First-principles data

According to LDA+U, SrFe2O6 (space group P-31m) (remark: not the ground state) has a magnetic moment of 0.67 μB/atom.